Simulation summary

With PBEsol+U, we obtain for Cu₃TaSe₂S₂ (#35) (remark: doubtful: it includes the strain energy of another functional's geometry) a formation energy referenced to the P4̄3m phases of Cu₃TaSe₄ and Cu₃TaS₄ of -3.095 meV atom⁻¹.